Simulation summary

(10-10)-oriented SrMgAl4 surface (P6/mmm, #191), film thickness 8.0 Å
functional: r2SCAN
remark: doubtful
D(E) averaged from about 0.2 eV below to about 0.2 eV above EF: 0.463 states/eV per atom

(001)-oriented MgZnGa surface (C2/m, #12), film thickness 14.8 Å
functional: HSE06
D(E) averaged from about 0.2 eV below to about 0.2 eV above EF: 0.248 states/eV per atom

SrMgTiPt2 (I-4m2), (100) surface, 6.4 Å film
functional: PBEsol
D(E) averaged from about 0.2 eV below to about 0.2 eV above EF: 0.819 states/eV per atom

(110)-oriented MgZrPd2 surface (P4/mmm, #123), film thickness 9.1 Å
functional: r2SCAN
D(E) averaged from about 0.2 eV below to about 0.2 eV above EF: 0.572 states/eV per atom

In3SbTe2 (Immm), (100) surface, 4.3 Å film
functional: SCAN+rVV10
remark: doubtful
D(E) averaged from about 0.2 eV below to about 0.2 eV above EF: 0.516 states/eV per atom

(10-10)-oriented Ti6PtTe2 surface (P-62m, #189), film thickness 6.2 Å
functional: r2SCAN
D(E) averaged from about 0.2 eV below to about 0.2 eV above EF: 1.498 states/eV per atom

HfZr4C4N (I4/mmm), (001) surface, 11.6 Å film
functional: HSE06
D(E) averaged from about 0.2 eV below to about 0.2 eV above EF: 0.142 states/eV per atom

PtTe2 (C2/m, #12), ultrathin sheet, 3L
functional: rVV10
D(E) averaged from about 0.2 eV below to about 0.2 eV above EF: 0.255 states/eV per atom

(10-10)-oriented Y4AuCu2Zn surface (R-3m, #166), film thickness 4.3 Å
functional: r2SCAN
D(E) averaged from about 0.2 eV below to about 0.2 eV above EF: 1.124 states/eV per atom

La6Co2Pd, (11-20) film, about 14 Å thick ({10-10} on the underlying hexagonal axes), with Y for the outermost La
functional: PBEsol
D(E) averaged from about 0.2 eV below to about 0.2 eV above EF: 1.059 states/eV per atom

(11-20)-oriented Rh2Co5 surface (R-3m, #166), film thickness 6.4 Å
functional: PBEsol
D(E) averaged from about 0.2 eV below to about 0.2 eV above EF: 1.334 states/eV per atom
spin polarization P close to the Fermi level: -40.67 %
largest local spin magnetic moment μ_spin: 1.958 μ_B

(100)-oriented Ti6Ni2N surface (C2/m, #12), film thickness 15.1 Å
functional: HSE06
remark: doubtful: the k-mesh, or the interpolation on it, may be too coarse
D(E) averaged from about 0.2 eV below to about 0.2 eV above EF: 0.547 states/eV per atom

(100)-oriented SrMg2Zn2 surface (I4/mmm, #139), film thickness 11.0 Å
functional: optB88-vdW
D(E) averaged from about 0.2 eV below to about 0.2 eV above EF: 0.587 states/eV per atom

(110)-oriented RuIr4 surface (I4/m, #87), film thickness 4.3 Å
functional: HSE06
D(E) averaged from about 0.2 eV below to about 0.2 eV above EF: 1.138 states/eV per atom

Hf2Ni3CuAl2 (P3m1, #156)
functional: HSE12s
D(E) averaged from about 0.2 eV below to about 0.2 eV above EF: 0.324 states/eV per atom

LaGa3 (C2/m)
functional: LDA
D(E) averaged from about 0.2 eV below to about 0.2 eV above EF: 0.226 states/eV per atom